Simulation summary

| Crystal | Symmetry | System | Method | Calculated bandgap [eV] | expt. |
|---|---|---|---|---|---|
| bcc argon | - | - | GW (G₀W₀@PBEsol) | 13.41 | Ar (solid, Fm-3m): band gap = 14.16 eV (4.2 K, exciton absorption series limit) |
| Mn₃Al₅ | Cmmm | (001) in-plane biaxial strain of +1.5%, no out-of-plane cell relaxation | PBEsol | 0.00 | - |
| GdMnRuGe₂ | I4̄m2 | (001) plane strained biaxially by +2% | PBEsol | 0.00 | - |
| ordered InP₀.₅Sb₀.₅ | P4̄m2 | external pressure of 3 GPa | HSEsol | 0.00 | - |
| C₂H₅N₁₁O₂ | P1̄ | external pressure of 3 GPa | HSE06+D3 | 3.08 | - |
| sodium hydrosulfide | P4/nmm | - | LC-ωPBE | 9.39 | - |
| CdSr₂RhO₅ | Immm | - | PBEsol | 0.00 | - |
| Bi₂O₂ClBr | - | two-dimensional crystal, +1% in-plane biaxial strain | r2SCAN | 2.87 | - |
| Ag₂HgSiSe₄ | Pmn2₁ | - | HSE06 | 1.03 | - |
| zirconium diselenide | R3m | - | HSE06+D3(BJ) | 0.22 | ZrSe2 (1T, P-3m1): band gap = 1.1 eV |
| C8H8N2O2 | C2/c | at 4.5 GPa | HISS | 3.58 | - |
| CdZn₃S₃Se | Amm2 | - | r2SCAN | 1.60 | - |